Computed values

1. Ba2B4Se13 [P21/c], Cl substitutional on Se, on the 4e position, fractional coordinates 0.46, 0.23, 0.94: HSE trap level Et − Ev (+/0) 0.82 eV, trap depth Ec − Et (+/0) 1.43 eV, trap level Et − Ev (0/-) 0.92 eV, trap depth Ec − Et (0/-) 1.33 eV
2. Ca4GeN4 [P21/c], vacancy on the N sublattice, on the 4e position, fractional coordinates 0.09, 0.75, 0.51: HSE (remark: further charges may be stable) trap level Et − Ev (3+/2+) 0.48 eV, trap depth Ec − Et (3+/2+) 1.98 eV, trap level Et − Ev (2+/+) 0.80 eV, trap depth Ec − Et (2+/+) 1.66 eV, trap level Et − Ev (+/0) 2.43 eV, trap depth Ec − Et (+/0) 0.02 eV
3. ScS [P63/mmc], (10-10) surface, ending in S (out of Sc2S) over 2 Sc (out of Sc2S) and 2 S: r²SCAN WF 3.11 eV
4. La3Cu3Bi4 [I-43d], La vacancy: r2SCAN+rVV10 with HSE06 band edges no. of unpaired e⁻ (charge 0) 1, no. of unpaired e⁻ (charge -1) 0.00, no. of unpaired e⁻ (charge -2) 1, no. of unpaired e⁻ (charge -3) 0.00
5. AgP15 [P-1], C substitutional on P, 2i position, fractional coordinates 0.12, 0.65, 0.64: r2SCAN+rVV10 with HSE06 band edges no. of unpaired e⁻ (charge 0) 1, no. of unpaired e⁻ (charge -1) 0.00
6. Sr2Mg(BO3)2 [C2/m], (20-1) surface, ending in BO over Sr, from the bulk band edges: r²SCAN CBM depth below vacuum 0.55 eV
7. Si2Te [Cmcm]: r2SCAN+rVV10 DOS at the Fermi level (SOC included) 0.07 per eV per atom
8. BiIn2GaS6 [P21/m], Sn substitutional on Bi: r2SCAN+rVV10 with HSE06 band edges zero-phonon line (ZPL) for electron capture at q = 0 1.61 eV, relaxation energy for electron capture in charge state 0 0.40 eV, average phonon energy ⟨ħω⟩ for electron trapping at a defect of charge 0 28 meV, lower bound on the Huang–Rhys factor S for electron capture in charge state 0 14.5, classical barrier height Eb for radiationless electron capture at defect charge 0 0.90 eV, luminescence band maximum for radiative capture of an electron by the defect with charge 0 1.20 eV
9. AuNbS2(0001) surface [P-6m2], top layer Au, then S: r²SCAN WF 5.16 eV
10. α-germanium, pair made of substitutional As and substitutional Ga: r²SCAN E_bind (positive if bound) for As_Ge⁺ + Ga_Ge⁻ → (As_Ge-Ga_Ge)⁰ 0.51 eV
11. Pr2AlGe6 [C2/m], (110) surface, ending in 2 Ge over 2 Ge and, on the other side, ending in Ge over Pr: r²SCAN average surface energy 0.86 J/m2, mean direction-averaged surface stress (tensile positive) 1.1 N/m
12. YRh3C(110) surface [Pm-3m], top layer a half-occupied layer of Rh, then YRhC: r²SCAN outward shift δz of outer Rh atoms with respect to mid-slab -0.22 Å
13. SrGa2Ge2O8 [P21/c]: r²SCAN computed bandgap energy 3.94 eV
14. FeSi2 [Cmce], neutral Fe vacancy, site 8f at 0 0.19 0.19, Fe-rich: r²SCAN formation energy 3.53 eV
15. CoCu2Al7 [P4/mnc], dilute Si solute: r²SCAN (remark: it replaces Al) dissolution energy at saturation 0.47 eV, volume change ΔV -2.9 Å³ per solute atom
16. C15 CaAl2(111) surface, top layer a half-occupied layer of Al, then Ca: r²SCAN WF 2.79 eV